Simulation summary

Calculations on the reaction Ru(acac)2(CO)2* → Ru(acac)2(CO)* + CO* on Al-terminated RuAl(100) precovered with 11.2 H per nm² (1.61 nm² cell, acac: acetylacetonate) with harmonic transition-state theory on RPBE//rev-vdW-DF2 (remark: may be too fast, as any rise to the separated fragments isn't counted) yield a log10 of the forward rate constant in s⁻¹ (200 °C) of 2.1, a log10 of the forward rate constant in s⁻¹ (300 °C) of 4.1 and a log10 of the forward rate constant in s⁻¹ (400 °C) of 5.5.
With r2SCAN, we obtain for interstitial H in amorphous InGaZnO4 (cooling rate of 270 × 10¹² K/s) (168-atom sample no. 6, Fermi level at the conduction band minimum, against ½H2) (remark: a learned potential made the glass; the activation energy is too high, to judge by measurements) a lowest formation energy plus long-range migration barrier (charge +1) of -0.04 eV.